According to r²SCAN+rVV10, (10-10)-oriented wurtzite ZnO with 3.0 HCl/nm² adsorbed on a previously adsorbate-free surface (in-plane supercell area: 1.34 nm2) (remark: from a provisional projection) has a Cl-Zn ICOHP (avg.), added Cl attached to 2 Zn of -1.57 eV and a ⟨ICOBI⟩(Cl–Zn), added Cl, CN_Zn = 2 of 0.25.